DFT results

* TaW4Mo (P2_1/m): r²SCAN shortest distance between two atoms 2.710 Å
* RbCdInCl6 (P312), (11-20) surface, 13.3 Å film: HISS ionization potential 8.88 eV
* Ba6Se4S (C2/m): PET-OMAD-S (machine-learned potential) volume 37.2 Å³/atom
* (100)-oriented CaMnRuSi2 surface (I-4m2), 4.0 Å thin film: r²SCAN magnetic moment 0.80 μB/atom
* HgGa4As4S (Cm), neutral Ga vacancy (site 3 of 4), 30-atom cell, from the pure elements: PET-OMat-S (machine-learned potential) formation energy 3.15 eV
* IrCuZnGa, film with its surfaces parallel to the (100) planes, ~10 Å thick: HSE density of states within about 0.2 eV of the Fermi level 0.222 states/eV per atom
* Y4Ag (I4/mmm): SevenNet-l3i5 (machine-learned potential) elastic constant C44 21.08 GPa, Poisson's ratio (Hill average) 0.328, longitudinal speed of sound in a polycrystal 3.683 km/s, transverse speed of sound in a polycrystal 1.864 km/s, elastic Debye temperature 201.4 K
* NiGeP3 (Cc): r²SCAN formation energy -0.22 eV/atom
* C54 TiSi2 (Fddd), Pb_Ti defect, 1/12 substitution: AM05 (remark: doubtful: it includes the strain energy of another functional's geometry) substitution energy 6.06 eV
* tetragonal SrTiO3 (I4/mcm), Zr substituting for Sr, 1 in 8: PET-OMat-S (machine-learned potential) substitution energy 1.86 eV
* NbMoCo8Al2 (P3m1), neutral V_Co defect (site 1 of 4), 36 atoms per supercell: GGA-PBEsol (remark: doubtful) density of states within about 0.4 eV of the Fermi level 1.312 states/eV per atom, spin polarisation near the Fermi level -3.52 %, net spin moment of the cell 2.966 μB, largest spin moment on one atom 1.079 μB
* Ba2OsInO6 (Fm-3m), La_Ba defect, 1/8 substitution: r2SCAN+rVV10 (remark: not the ground state) substitution energy -0.71 eV
* (101)-oriented MgTi surface (P4/nmm), 10.9 Å thin film: SCAN+rVV10 (remark: doubtful: it includes the strain energy of another functional's geometry) surface energy 1.56 J/m2
* YNiCuSi2 (I-4m2), (100) surface, 11.8 Å film: PET-OMat-S (machine-learned potential) surface energy 1.65 J/m2
* FePbO3 (R-3): r2SCAN+rVV10 magnetic moment 0.40 μB/atom
* Zr2IBr5 (Amm2), neutral Br vacancy (site 2 of 3), 32-atom cell: HSE06+D3(BJ) computed gap between filled and empty levels 0.000 eV